{"compound": "ordered AlP₀.₅As₀.₅", "space_group": "Pm, no. 6", "system": "point defect V_P× (site 1 of 3), 24-atom host supercell, chemical potentials taken from the elemental phases", "method": "GGA-PBEsol", "formation enthalpy [eV]": 3.91}
{"compound": "Zr₆CN₃", "space_group": "R3, no. 146", "system": "point defect V_N× (site 2 of 3), 30-atom host supercell, chemical potentials taken from the elemental phases", "method": "GGA-PBEsol", "remark": "doubtful: it includes the strain energy of another functional's geometry", "formation enthalpy [eV]": 4.06}